Computed values

MACE-MPA-0 (machine-learned potential) run on orthorhombic CrRhNi6 (Fmmm) finished: V/N = 11.6 Å^3/atom
r2SCAN run on CaMnPH (P63mc) (remark: not the ground state; doubtful: it relaxed to a cell whose proportions differ from the given one's by over 8%) finished: V/N = 17.9 Å^3/atom